Computed values

At the ωB97M-V/SMD//B3LYP-D4 level, acid hydrolysis of the Al–N bond in the AlN cluster model Al(OH)₂(H₂O)-NH₂ by aqueous H₃O⁺ (hydrolysis in 1 M etchant with 3 extra explicit solvent waters) (remark: this method missed its lab check; includes the metal's uptake of water; the metal may hold too few waters) shows an electronic energy of the reactant complex relative to the separated reactants of -87.9 kJ/mol, an electronic energy of the transition state relative to the separated reactants (Al-N breaks and H transfer) of -36.3 kJ/mol and an electronic energy of the product complex relative to the separated reactants of -94.6 kJ/mol.
According to ωB97M-V/SMD//B3LYP-D4, the splitting by HF₂⁻ dissolved in water of the Si-Si bond between adjacent SiH₂ units of the ring SiH₂(SiH₂)₅ (a cluster standing in for amorphous silicon) (3 additional explicit water molecules, 1 M etchant, associative mechanism) (remark: this method missed its lab check) has an electronic energy of the reactant complex relative to the separated reactants of -23.6 kJ/mol, an electronic energy of the first transition state relative to the separated reactants (Si-F forms and 2 H transfers) of 12.1 kJ/mol, an electronic energy of the first intermediate relative to the separated reactants (adduct) of -2.4 kJ/mol, an electronic energy of the second intermediate relative to the separated reactants (with the bond broken and a new group on the center) of 27.9 kJ/mol, an electronic energy of the third transition state relative to the separated reactants (2 H transfers) of 50.5 kJ/mol and an electronic energy of the product complex relative to the separated reactants of -114.0 kJ/mol.
According to ωB97M-V/SMD//B3LYP-D4, the aqueous-phase hydrolysis of the Mo-O linkage by water in the MoO₂(OH)-OMoO₂OH cluster representing MoO₃ (with 1 more explicit water, in pure H2O, by hydrolysis) (remark: this method missed its lab check; includes the metal's uptake of water; the metal may hold too few waters; forms with a further bridge, which can be much lower, were left out) has an electronic energy of the reactant complex relative to the separated reactants of -58.1 kJ/mol, an electronic energy of the transition state relative to the separated reactants (Mo-O breaks and 2 H transfers) of -11.7 kJ/mol and an electronic energy of the product complex relative to the separated reactants of -29.7 kJ/mol.
According to ωB97M-V/SMD//B3LYP-D4, Si-C oxidation in Si(OSiH₃)(OH)₂-CH₃ (carbon-doped oxide low-k cluster model) by H₂O₂ with F⁻, aqueous (stepwise oxidation by 1 molar preassociated etchant with 3 added explicit waters) (remark: this method missed its lab check) has an electronic energy of the reactant complex relative to the separated reactants of -52.8 kJ/mol, an electronic energy of the first transition state relative to the separated reactants (Si-O forms and H transfer) of 24.4 kJ/mol, an electronic energy of the intermediate relative to the separated reactants (adduct) of 6.5 kJ/mol, an electronic energy of the second transition state relative to the separated reactants (C-O forms, Si-C breaks, O-O breaks and 2 H transfers) of 113.8 kJ/mol and an electronic energy of the product complex relative to the separated reactants of -388.1 kJ/mol.
According to ωB97M-V/SMD//B3LYP-D4, the aqueous oxidation of the Si-Si bond of SiH(SiH3)(OH)-SiH3 (a cluster model of silicon) by H2O2 with HCl (3 further explicit waters, etchant at 1 mol/L, its parts already together, multistep oxidation) (remark: this method missed its lab check) has an electronic energy of the reactant complex relative to the separated reactants of -42.6 kJ/mol, an electronic energy of the first transition state relative to the separated reactants (Si-O forms and 2 H transfers) of 5.2 kJ/mol, an electronic energy of the intermediate relative to the separated reactants (adduct) of -14.4 kJ/mol, an electronic energy of the second transition state relative to the separated reactants (2 Si-O bonds form, Si-Si breaks, O-O breaks and H transfer) of 54.8 kJ/mol and an electronic energy of the product complex relative to the separated reactants of -585.4 kJ/mol.
At the ωB97M-V/SMD//B3LYP-D4 level, the aqueous reaction Si(NH₂)₃-NH₂ + HF₂⁻ (Si–N scission, SiN_x cluster model) (4 additional explicit water molecules, 1 M etchant, associative mechanism) (remark: this method missed its lab check) shows an electronic energy of the reactant complex relative to the separated reactants of -57.5 kJ/mol, an electronic energy of the first transition state relative to the separated reactants (Si-F forms) of -43.2 kJ/mol, an electronic energy of the intermediate relative to the separated reactants (adduct) of -107.7 kJ/mol, an electronic energy of the second transition state relative to the separated reactants (Si-N breaks) of -78.1 kJ/mol and an electronic energy of the product complex relative to the separated reactants of -143.3 kJ/mol.
According to ωB97M-V/SMD//B3LYP-D4, the OH⁻/N(CH₃)₄⁺ etching of the Ge-H bond of the GeH₂(GeH₃)-H cluster (model for Ge) in water (adduct-free direct pathway, 1 M etchant as a preformed complex, 3 added explicit waters) (remark: this method missed its lab check) has an electronic energy of the reactant complex relative to the separated reactants of -25.7 kJ/mol, an electronic energy of the intermediate relative to the separated reactants (with the bond broken and a new group on the center) of 54.9 kJ/mol, an electronic energy of the second transition state relative to the separated reactants (H transfer) of 62.7 kJ/mol and an electronic energy of the product complex relative to the separated reactants of -13.5 kJ/mol.
At the ωB97M-V/SMD//B3LYP-D4 level, the O-O-bond-conserving cleavage of the Si-N bond of Si(NHSiH₃)(NH₂)₂-NH₂ by anionic HO₂⁻ in water (cluster model of silicon nitride) (3 additional explicit water molecules, 1 M etchant, associative mechanism) (remark: this method missed its lab check) shows an electronic energy of the reactant complex relative to the separated reactants of -45.2 kJ/mol, an electronic energy of the first transition state relative to the separated reactants (Si-O forms) of -22.7 kJ/mol, an electronic energy of the first intermediate relative to the separated reactants (adduct) of -41.6 kJ/mol, an electronic energy of the second transition state relative to the separated reactants (H transfer) of -25.5 kJ/mol, an electronic energy of the second intermediate relative to the separated reactants (adduct) of -58.9 kJ/mol and an electronic energy of the third transition state relative to the separated reactants (Si-N breaks) of -47.1 kJ/mol.
At the ωB97M-V/SMD//B3LYP-D4 level, the aqueous-phase hydrolysis of the Si-O linkage by water in the SiF₃-OSi(OH)₃ cluster representing SiO₂ (1 extra explicit H2O, pure water, associative mechanism) (remark: this method missed its lab check) shows an electronic energy of the reactant complex relative to the separated reactants of -40.2 kJ/mol, an electronic energy of the first transition state relative to the separated reactants (Si-O forms) of -37.6 kJ/mol, an electronic energy of the first intermediate relative to the separated reactants (adduct) of -39.5 kJ/mol, an electronic energy of the second transition state relative to the separated reactants (H transfer) of -28.4 kJ/mol, an electronic energy of the second intermediate relative to the separated reactants (adduct) of -36.1 kJ/mol and an electronic energy of the third intermediate relative to the separated reactants (adduct) of -21.5 kJ/mol.
According to ωB97M-V/SMD//B3LYP-D4, the aqueous-phase hydrolysis of the Si-O linkage by water in the Si(OH)₂F-OSiH₃ cluster representing SiO₂ (microsolvated by 4 additional waters, in pure water, associative channel) (remark: this method missed its lab check) has an electronic energy of the reactant complex relative to the separated reactants of -48.3 kJ/mol, an electronic energy of the first transition state relative to the separated reactants (Si-O forms) of -27.6 kJ/mol, an electronic energy of the first intermediate relative to the separated reactants (adduct) of -37.8 kJ/mol, an electronic energy of the second transition state relative to the separated reactants (H transfer) of -21.7 kJ/mol, an electronic energy of the second intermediate relative to the separated reactants (adduct) of -23.0 kJ/mol and an electronic energy of the third transition state relative to the separated reactants (H transfer) of -13.0 kJ/mol.
At the ωB97M-V/SMD//B3LYP-D4 level, Si-H cleavage by OH⁻(aq) in SiH(SiH₃)(OH)-H (cluster model for Si) (3 additional explicit water molecules, 1 M etchant, associative mechanism) (remark: this method missed its lab check) shows an electronic energy of the reactant complex relative to the separated reactants of -76.3 kJ/mol, an electronic energy of the first transition state relative to the separated reactants (Si-O forms) of -33.2 kJ/mol, an electronic energy of the first intermediate relative to the separated reactants (adduct) of -62.2 kJ/mol, an electronic energy of the second transition state relative to the separated reactants (Si-H breaks) of -28.8 kJ/mol, an electronic energy of the second intermediate relative to the separated reactants (with the bond broken and a new group on the center) of -40.7 kJ/mol and an electronic energy of the third transition state relative to the separated reactants (H transfer) of -33.4 kJ/mol.
According to ωB97M-V/SMD//B3LYP-D4, the aqueous cleavage of the Si-H bond of SiF3-H by F⁻ with NH4⁺ (3 further explicit waters, etchant at 1 mol/L, its parts already together, associative path) (remark: this method missed its lab check) has an electronic energy of the reactant complex relative to the separated reactants of -20.6 kJ/mol, an electronic energy of the first intermediate relative to the separated reactants (adduct) of -93.2 kJ/mol, an electronic energy of the second transition state relative to the separated reactants (Si-O forms) of -76.0 kJ/mol, an electronic energy of the second intermediate relative to the separated reactants (adduct) of -88.6 kJ/mol, an electronic energy of the third transition state relative to the separated reactants (Si-H breaks and 3 H transfers) of -22.1 kJ/mol and an electronic energy of the product complex relative to the separated reactants of -153.2 kJ/mol.
According to ωB97M-V/SMD//B3LYP-D4, the aqueous cleavage of the Si-O bond of Si(CH3)F2-OSiH3 (a cluster model of a low-k organosilicate) by H3PO4 (3 further explicit waters, etchant at 1 mol/L, associative path) (remark: this method missed its lab check) has an electronic energy of the reactant complex relative to the separated reactants of -28.2 kJ/mol, an electronic energy of the first transition state relative to the separated reactants (Si-O forms) of -18.7 kJ/mol, an electronic energy of the first intermediate relative to the separated reactants (adduct) of -21.5 kJ/mol, an electronic energy of the second transition state relative to the separated reactants (H transfer) of 1.8 kJ/mol, an electronic energy of the second intermediate relative to the separated reactants (adduct) of -11.0 kJ/mol and an electronic energy of the third transition state relative to the separated reactants (Si-O breaks) of -10.3 kJ/mol.
According to ωB97M-V/SMD//B3LYP-D4, the aqueous cleavage of the Zn-Te bond of Zn(OH)(H2O)2-TeH (a cluster model of ZnTe) by H3PO4 (3 further explicit waters, etchant at 1 mol/L, a path on which the metal first binds the new group) (remark: this method missed its lab check; includes the metal's uptake of water; the metal may hold too few waters) has an electronic energy of the reactant complex relative to the separated reactants of -123.4 kJ/mol, an electronic energy of the first transition state relative to the separated reactants (Zn-O forms) of -106.8 kJ/mol, an electronic energy of the intermediate relative to the separated reactants (with the bond whole and a new group other than water on the metal) of -134.8 kJ/mol, an electronic energy of the second transition state relative to the separated reactants (Zn-Te breaks) of -88.7 kJ/mol and an electronic energy of the product complex relative to the separated reactants of -100.3 kJ/mol.
At the ωB97M-V/SMD//B3LYP-D4 level, the attack of H₃PO₄(aq) that breaks the Si–N bond of SiF₃-NHSiH₃ (a cluster representing silicon nitride) (1 M etchant, no further explicit water, associative path) (remark: this method missed its lab check) shows an electronic energy of the reactant complex relative to the separated reactants of -22.2 kJ/mol, an electronic energy of the first intermediate relative to the separated reactants (adduct) of -40.2 kJ/mol, an electronic energy of the second transition state relative to the separated reactants (H transfer) of -19.6 kJ/mol, an electronic energy of the second intermediate relative to the separated reactants (adduct) of -76.9 kJ/mol, an electronic energy of the third transition state relative to the separated reactants (Si-N breaks and H transfer) of -27.7 kJ/mol and an electronic energy of the product complex relative to the separated reactants of -80.7 kJ/mol.
According to ωB97M-V/SMD//B3LYP-D4, the reaction of the HF₂⁻ anion with Si(GeH₃)(OH)₂–GeH₃ (model compound for SiGe) that cleaves the Si–Ge linkage in water (cluster-continuum, 1 added explicit waters, etchant at 1 M, addition–elimination via an adduct) (remark: this method missed its lab check; with so few waters the separated reactants lie too high, so the etchant seems too reactive) has an electronic energy of the reactant complex relative to the separated reactants of -49.8 kJ/mol, an electronic energy of the first transition state relative to the separated reactants (Si-F forms) of -15.9 kJ/mol, an electronic energy of the first intermediate relative to the separated reactants (adduct) of -38.5 kJ/mol, an electronic energy of the second transition state relative to the separated reactants (Si-Ge breaks) of -23.3 kJ/mol, an electronic energy of the second intermediate relative to the separated reactants (with the bond broken and a new group on the center) of -35.7 kJ/mol and an electronic energy of the third transition state relative to the separated reactants (2 H transfers) of -26.7 kJ/mol.
At the ωB97M-V/SMD//B3LYP-D4 level, the breaking of the Sn-O bond in a cluster model of SnO₂, SnF₃-OSn(OH)₃, by aqueous H₂O₂ along a pathway that preserves the latter's O-O bond (pathway with the entering group first bound to the metal, at 1 M etchant with 3 more explicit waters) (remark: this method missed its lab check; includes the metal's uptake of water; the metal may hold too few waters; forms with a further bridge, which can be much lower, were left out) shows an electronic energy of the reactant complex relative to the separated reactants of -223.2 kJ/mol, an electronic energy of the first transition state relative to the separated reactants (Sn-O forms) of -193.9 kJ/mol, an electronic energy of the first intermediate relative to the separated reactants (with the bond whole and a new group other than water on the metal) of -209.7 kJ/mol, an electronic energy of the second transition state relative to the separated reactants (2 H transfers) of -173.2 kJ/mol, an electronic energy of the second intermediate relative to the separated reactants (with the bond whole and a new group other than water on the metal) of -240.8 kJ/mol and an electronic energy of the third transition state relative to the separated reactants (Sn-O breaks) of -172.5 kJ/mol.
According to ωB97M-V/SMD//B3LYP-D4, the wet-etch step in which H₃PO₄ in water breaks the Sn-O bond of the SnO₂ cluster model Sn(OH)F₂-OSn(OH)₃ (pathway with the entering group first bound to the metal, at 1 M etchant with 3 more explicit waters) (remark: this method missed its lab check; includes the metal's uptake of water; the metal may hold too few waters; forms with a further bridge, which can be much lower, were left out) has an electronic energy of the reactant complex relative to the separated reactants of -210.6 kJ/mol, an electronic energy of the first transition state relative to the separated reactants (Sn-O forms) of -189.0 kJ/mol, an electronic energy of the intermediate relative to the separated reactants (with the bond whole and a new group other than water on the metal) of -250.6 kJ/mol and an electronic energy of the product complex relative to the separated reactants of -217.2 kJ/mol.
At the ωB97M-V/SMD//B3LYP-D4 level, Ti–O bond cleavage in Ti(OH)₂F-OTi(OH)₃ (a cluster model of TiO₂) by F⁻ in aqueous solution (pathway with the entering group first bound to the metal, at 1 M etchant with 3 more explicit waters) (remark: this method missed its lab check; includes the metal's uptake of water; the metal may hold too few waters; forms with a further bridge, which can be much lower, were left out) shows an electronic energy of the reactant complex relative to the separated reactants of -99.9 kJ/mol and an electronic energy of the second intermediate relative to the separated reactants (with the bond whole and a new group other than water on the metal) of -123.2 kJ/mol.
According to ωB97M-V/SMD//B3LYP-D4, the aqueous cleavage of the Si-N bond of Si(CH3)(OH)2-NHSiH3 (a cluster model of SiCN) by two HF (3 further explicit waters, etchant at 1 mol/L, its parts already together, associative path) (remark: this method missed its lab check) has an electronic energy of the reactant complex relative to the separated reactants of -53.9 kJ/mol, an electronic energy of the first transition state relative to the separated reactants (Si-F forms) of -28.5 kJ/mol, an electronic energy of the intermediate relative to the separated reactants (adduct) of -80.1 kJ/mol, an electronic energy of the second transition state relative to the separated reactants (Si-N breaks) of -70.7 kJ/mol and an electronic energy of the product complex relative to the separated reactants of -115.5 kJ/mol.
At the ωB97M-V/SMD//B3LYP-D4 level, pure-water hydrolysis of Si-O in Si(CH₂CH₂CF₃)(OH)₂-OSiH₃, a cluster model of a low-κ film or a silane monolayer (microsolvated by 3 additional waters, in pure water, associative channel) (remark: this method missed its lab check) shows an electronic energy of the reactant complex relative to the separated reactants of -41.2 kJ/mol, an electronic energy of the first transition state relative to the separated reactants (Si-O forms and 2 H transfers) of 37.6 kJ/mol, an electronic energy of the intermediate relative to the separated reactants (adduct) of 33.5 kJ/mol, an electronic energy of the second transition state relative to the separated reactants (Si-O breaks and H transfer) of 36.8 kJ/mol and an electronic energy of the product complex relative to the separated reactants of -24.5 kJ/mol.